According to DFT (r2SCAN), Cu1 In4 Mg1 (I4/mcm, No. 140) has a ΔE$_f$ of -0.05 eV per atom.

At the r²SCAN+rVV10 shifted to the HSE06 gap level, C6H10CdCl4N2 (P21/c) shows a photon energy at which the direct absorption coefficient reaches 1 μm⁻¹ of 5.27 eV, a calculated absorption threshold measured from the band-gap energy of 0.35 eV, a photon energy at which the direct absorption coefficient reaches 10 μm⁻¹ of 5.53 eV, an α at 589 nm (direct transitions only) of 0.00 per μm and a photovoltaic efficiency limit of a 0.5 μm film from direct optical transitions of 0.0 %.